Crystal	Symmetry	System	Theory	Remark	Result
BeZn3S4	P3m1, no. 156	-	PET-OMAD-S+D3(BJ) (machine-learned potential)	-	lowest optical phonon at the zone centre (negative if imaginary) 58.18 cm⁻¹; mean lattice thermal conductivity at 300 K 26.02 W/(m K); lattice thermal conductivity across the c axis at 300 K 28.45 W/(m K); lattice thermal conductivity along the c axis at 300 K 21.17 W/(m K); mean lattice thermal conductivity at 300 K with a single isotope of each element 27.97 W/(m K)
AgGaSSe	I212121, no. 24	-	DFT (PBEsol)	-	lowest optical phonon at the zone centre (negative if imaginary) 11.58 cm⁻¹
In3P2As	Pmn21, no. 31	-	GFN1-xTB (tight binding)	-	volume 27.0 Å³ per atom
W2AlC	P63/mmc, no. 194	ε_biax = -0.75% in the (10-10) plane	hybrid DFT (HSE06)	-	calculated band gap 0.00 eV
ordered Mg0.25Cd0.25Hg0.5Se	I-42m, no. 121	-	DFT (PBEsol)	-	lowest optical phonon at the zone centre (negative if imaginary) 23.30 cm⁻¹
MoGeO2	R-3m, no. 166	uniaxial [11-20] strain of -1%	HSE12s	doubtful	density of states within about 0.2 eV of the Fermi level 0.268 states/eV per atom
Sr3InO	Pm-3m, no. 221	ε_biax = +2% in the (001) plane	hybrid DFT (HSE06)	-	calculated band gap 0.00 eV
Al6As5Sb	P3m1, no. 156	ε_biax = +1.5% in the (0001) plane	PBE0-1/3	-	calculated smallest direct gap 2.662 eV